[PBEsol] InN, (11-20) film, about 7 Å thick: electron affinity χ = 4.89 eV
[HSE06] H2MnO2, neutral Mn vacancy in a sheet, 35-atom cell (remark: not the ground state): electron affinity χ = 2.11 eV
[HSE06] B2NP (R3m), (11-20) surface, 10.2 Å film (remark: doubtful: the step to a band edge, which was taken from another method's bands, may not hold here): electron affinity χ = 4.41 eV
[PBE0@PBE] SiGe2N4 (P21/m), (010)-oriented surface, 6.0 Å film: electron affinity χ = 4.10 eV
[revPBE] BiTaO4 (I41/amd), (110)-oriented surface, 8.0 Å film: electron affinity χ = 4.17 eV
[PBE+D3(BJ)] ScBiSb2Se3Te3 (Pm), free-standing 2D crystal, 1 layer (remark: doubtful): electron affinity χ = 4.65 eV
[PBEsol] GeSiN2O, film, in (100) orientation,, about 10 Å thick (on the ordered crystal's own axes): electron affinity χ = 3.92 eV
[HSE06@PBE] KNaTe (Pnma), (001)-oriented surface, 4.6 Å film: electron affinity χ = 1.18 eV
[LDA] Al2TeSe, sheet (remark: doubtful): electron affinity χ = 3.66 eV
[PBE+D3(BJ)] β-GaS (P63/mmc), sheet, 3 layers: electron affinity χ = 3.97 eV
[PW91] rock-salt AgCl (Fm-3m), (110) surface, 9.6 Å film: electron affinity χ = 4.62 eV; vs measured: AgCl (Fm-3m): electron affinity = 3 eV
[vdW-DF-C09] InS (P63/mmc), free-standing 2D crystal, 3 layers: electron affinity χ = 4.74 eV
[PBE] SnPbGe2 (P3m1), (11-20)-oriented surface, 4.5 Å film: electron affinity χ = 4.22 eV
[PBE] zinc blende InBi, (110)-oriented surface, 4.8 Å film: electron affinity χ = 3.68 eV
[r²SCAN+D3(BJ)] Ga4TeSe3 (P2/m), free-standing 2D crystal, 1 layer (remark: doubtful): electron affinity χ = 3.58 eV
[HSE06@PBE] BiSb3Se2Te4, neutral vacant Se site (next to 2 Bi and 4 Sb) in a sheet, 20-atom cell: electron affinity χ = 3.98 eV
[PBEsol] Zn4SSe2Te (P3m1), (11-20)-oriented surface, 8.0 Å film: electron affinity χ = 3.59 eV
[r²SCAN] Tl2TiF6 (P-3m1), (11-20) surface, 5.9 Å film: electron affinity χ = 3.66 eV
[LDA] Al2CO (Ima2), (100)-oriented surface, 7.9 Å film: electron affinity χ = 4.86 eV
[HSEsol] Mg2CdO3 (P-3m1), (10-10)-oriented surface, 10.6 Å film: electron affinity χ = 3.77 eV
[HSE06@PBE] GeSiO4 (C2221), (110) surface, 10.2 Å film: electron affinity χ = 4.07 eV
[SCAN] Cd2HgS2Te (P3m1), (11-20)-oriented surface, 6.4 Å film: electron affinity χ = 4.29 eV
[LDA] Li4SSe (R-3m), (11-20)-oriented surface, 6.2 Å film: electron affinity χ = 2.65 eV
[LDA] Zn2AsBr (R3m), (11-20) surface, 10.1 Å film: electron affinity χ = 4.47 eV
[PBE0@PBE] Ca2Cl3Br (P-6m2), (11-20)-oriented surface, 11.8 Å film: electron affinity χ = 1.42 eV
[PBE] HfZrO4 (Pmmn), (100)-oriented surface, 3.6 Å film: electron affinity χ = 2.48 eV
[r²SCAN+rVV10] SnBiSbTe4 (R3m), free-standing 2D crystal, 1 layer (remark: doubtful): electron affinity χ = 4.25 eV
[PBE+D3] MgO, (110)-oriented surface, 6.0 Å film: electron affinity χ = 2.76 eV; vs measured: MgO (rocksalt, Fm-3m): electron affinity = 0.85 eV (300 K)
[r²SCAN+D4] HgZnSSe (P3m1), (11-20)-oriented surface, 8.1 Å film: electron affinity χ = 4.25 eV
[r²SCAN] In4GaSb5 (Imm2), (100)-oriented surface, 9.1 Å film: electron affinity χ = 3.85 eV
[HSE06] GeBi2Te4 (R-3m), sheet, 2 layers: electron affinity χ = 4.14 eV
[PBEsol+D3] Sb2Te3 (R-3m), sheet, 2 layers: electron affinity χ = 4.14 eV